DFT results

diamond cubic Si (Fd-3m), Zn on Si's site next to interstitial H, in its lowest form at each charge / HSE06 hybrid DFT (remark: it may have changed its form) / ΔEf at +2% biaxial strain in the (001) plane, lowest-energy defect orientation, q = -1, EF = E_VBM: -357 meV